formula; symmetry; case; lab value; theory; remark; result
SnGe2SeTe2; P3m1; -; -; DFT (LDA); -; formation energy -0.17 eV per atom
YNi2B2C; I4/mmm; (100) surface, 3.5 Å film; -; DFT-PBEsol; -; "mean distance to the nearest neighbour 1.797 Å; distance between the film's outermost nuclei 1.938 Å; shortest distance between two atoms 1.471 Å"
AlBN2; Cm; S incorporated on the N sublattice (SN) (4-fold site), 1 in 16; -; LAK; doubtful: it includes the strain energy of another functional's geometry; substitution energy 5.49 eV
SiC; P-6m2; sheet, 3 layers; SiC (4H, P63mc): electron affinity = 3.55 eV; rev-vdW-DF2; -; electron affinity 3.56 eV
ferroelectric LN; R3c; -; formation enthalpy = -1365.2 kJ/mol (hexagonal, 298 K); SevenNet-0+D3(BJ) (machine-learned potential); -; formation energy -2.55 eV per atom
(100)-oriented HInO2 surface; Pmn2_1; 4.9 Å film; -; DFT-PBEsol; -; ionization potential 6.11 eV
CaSeO4 (calcium selenate); I4_1/a; neutral vacancy on the Ca sublattice (VCa), 24-atom cell; -; PBE+D4; -; "net spin moment of the cell 2 μB; largest spin moment on one atom 0.258 μB"
ZrC (zirconium monocarbide); -; film, in (001) orientation,, about 9 Å thick, with Hf for the outermost Zr; -; DFT-PBEsol; -; "mean distance to the nearest neighbour 2.273 Å; height between the outermost atoms 6.987 Å; distance from a replaced site to the nearest atom of the rest of the film 2.219 Å"
Hg4STe3; I-42m; P incorporated on the S sublattice (PS), 1 in 4; -; DFT (r2SCAN); -; "lattice constant a 6.381 Å; lattice constant c 12.90 Å; mean distance from the doped site to its 4 nearest neighbours 2.473 Å; change in volume per atom -0.586 %"
(001)-oriented rock-salt indium(III) arsenide surface; -; 14.1 Å film; InAs (zincblende, F-43m): work function = 4.55 eV; DFT-PBEsol; -; work function 4.64 eV
BiTaO4 (bismuth orthotantalate); Cmmm; -; -; DFT-PBE; -; "mean electronic relative permittivity 6.708; long-wavelength refractive index (mean over directions) 2.590"
(001)-oriented rock-salt yttrium mononitride surface; Fm-3m; 9.8 Å film; -; WC; -; electron affinity 2.73 eV
Ti2CN; R-3m; B substituting for C, 1 in 7; -; DFT-PBEsol; -; "lattice constant a 3.009 Å; lattice constant c 14.80 Å; mean distance from the doped site to its 6 nearest neighbours 2.160 Å; change in volume per atom 0.790 %"
SnGeC2; -; two-dimensional (2D) nanosheet; -; DFT-PBEsol; doubtful: the cell and its end members may not have kept one structure; energy of mixing from GeC and SnC as such sheets 43.37 meV/atom
(11-20)-oriented Cd2Hg2ZnTe5 surface; R3m; 6.9 Å film; -; PET-OMAD-S (machine-learned potential); -; surface energy 0.23 J/m²
AlPO4 (aluminum orthophosphate); P2_1; -; -; hybrid DFT (HSE06); -; calculated smallest direct gap 7.228 eV
TiCl3; -; sheet; -; RPBE; -; ionization potential 5.13 eV
HfZrTiN3; P3m1; neutral vacancy on the Ti sublattice (VTi), 24-atom cell; -; DFT (r2SCAN); -; density of states within about 0.4 eV of the Fermi level 0.286 states/eV per atom
(110)-oriented zinc-blende ZnO surface; -; 6.5 Å film; -; DFT-PBE; -; "mean distance to the nearest neighbour 1.926 Å; distance between the film's outermost nuclei 4.930 Å; shortest distance between two atoms 1.878 Å"
(010)-oriented SnGe2C3 surface; Imm2; 20.0 Å film, hydrogen-capped; -; DFT-PBEsol; -; surface energy relative to the bulk and H2 molecules -0.273 J/m²
(111)-oriented LiAu3 surface; Pm-3m; 6.9 Å film; -; DFT-PBE; doubtful; density of states within about 0.2 eV of the Fermi level 0.396 states/eV per atom
PtAl; -; (001) film, about 10 Å thick; -; DFT-PBE; -; density of states within about 0.2 eV of the Fermi level 0.297 states/eV per atom
TaSTe; I-4m2; -; -; DFT (r2SCAN); doubtful; density of states within about 0.4 eV of the Fermi level 0.636 states/eV per atom
CdHgMgZnSe4; Aem2; -; -; DFT (LDA); -; hole mass (harmonic mean over directions) 0.163 m_e
(110)-oriented rock-salt cadmium(II) selenide surface; -; 4.0 Å film; bulk CdSe (P63mc): band gap = 1.7 eV (300 K); DFT (LDA); -; calculated band gap 0.65 eV
(100)-oriented NiFe surface; P4/nmm; 6.2 Å film; -; DFT-PBE; -; net magnetic moment 1.72 μB per atom
baddeleyite (zirconium oxide); -; (010) surface, 10.5 Å film; ZrO2 (monoclinic, P21/c): mean surface energy = 3.4 J/m² (surface enthalpy, anhydrous surface, averaged over facets, calorimetry on nanoparticles); optB88-vdW; doubtful: it includes the strain energy of another functional's geometry; surface energy 2.58 J/m²
3R-molybdenum(IV) selenide; -; As incorporated on the Se sublattice (AsSe) (site 1 of 2), under -0.75% of biaxial strain in the (0001) plane, 1 in 24; -; DFT-PBE; doubtful: it includes the strain energy of another functional's geometry; substitution energy 1.74 eV
WPBr; -; two-dimensional (2D) nanosheet; -; PW91; doubtful; ionization potential 3.25 eV
beta-Si3N4; P63/m; neutral N interstitial, 28-atom cell; -; DFT-PBEsol; -; largest shift of a host atom 0.820 Å
Mg16ScAl12; I-43m; Sn incorporated on the Mg sublattice (SnMg) (16-fold site), 1 in 16; -; DFT (LDA); doubtful: it includes the strain energy of another functional's geometry; substitution energy 0.08 eV
PtSeTe; P3m1; neutral antisite Te on the Pt sublattice (TePt), 27-atom cell, from the pure elements; -; DFT (r2SCAN); doubtful: it includes the strain energy of another functional's geometry; formation energy 2.31 eV